formula	space group	case	functional	remark	result
MoVF$_{6}$	R$\bar{3}$	-	HSE	-	lattice parameter a 5.317 Å; length of lattice vector c 13.78 Å
AlIr$_{2}$HfSr	I$\bar{4}$m2	neutral hafnium-site vacancy (VHf), 25-atom supercell, elemental reference states	PET-OMat-S (machine-learned potential)	-	E$_{f}$ 3.22 eV
PbZnCa (10$\bar{1}$0) surface	P6$_{3}$mc	12.2 Å thick	r2SCAN+SOC	-	N(E) within ~0.2 eV of E$_{F}$ 0.420 states/eV per atom
Al$_{3}$PtCo$_{2}$Zr$_{3}$	P$\bar{6}$2m	rhodium incorporated on the cobalt sublattice (RhCo), substitution level 1/6	GGA-PBEsol	-	ΔE$_{sub}$ -0.85 eV
Ba3Ti2MoO9	P-3m1	neutral O vacancy (next to 1 Mo and 1 Ti), 30-atom cell, from the pure elements	HSE	doubtful: it includes the strain energy of another functional's geometry	E$_{f}$ 5.54 eV
In$_{4}$Rh$_{2}$Ir (10$\bar{1}$1) surface	R$\bar{3}$m	3.8 Å thick	HSE	-	N(E) within ~0.2 eV of E$_{F}$ 0.474 states/eV per atom
Ti4Rh5Al	P4/mmm	(110) surface, 6.2 Å film	r²SCAN	-	work function φ 4.36 eV
Ni$_{5}$Ir	Amm2	-	DFT-LDA	-	net spin moment 0.60 Bohr magnetons per atom